Simulation summary

## monoclinic ZrO2 (P21/c), complex of the oxygen vacancy and scandium incorporated on the zirconium sublattice (VO–ScZr), charge +2, spin 1/2, on the O site with 3 Zr at a mean 2.09 Å, about C1 symmetry, nucleus: O with 1 Sc at 2.17 Å and 2 Zr at 2.22 to 2.36 Å, with the most spin
HSE06 hybrid DFT results
a_iso(¹⁷O): -44.3 MHz
axial component of the ¹⁷O hyperfine tensor, (A∥ − A_iso)/2: -118 MHz
¹⁷O nuclear quadrupole coupling e²Qq/h: -13.4 MHz
asymmetry parameter η: 0.14
∫(ρ↑ − ρ↓) dV over the atom's Voronoi cell: 0.785 electrons
local s-channel spin population (PAW-sphere projection): 0.011 electrons